DFT results

formula & system & functional & remark & isotropic ⁶⁹Ga hyperfine coupling a [MHz] & axial ⁶⁹Ga hyperfine coupling b (A∥ = a + 2b) [MHz] \\
\hline
GaN (gallium mononitride) & Cd–Cd defect pair (CdGa–CdGa), charge -1, spin 1/2, about Cs symmetry, nucleus: Ga with 4 N at 1.92 to 1.96 Å, 5.04 Å from the atom with the most spin, mean of 2 alike & r2SCAN on HSE06 geometries & the isotropic part lacks core polarization; in a test radical the isotropic part was over 25% off the all-electron value & -13.9 & 1.12 \\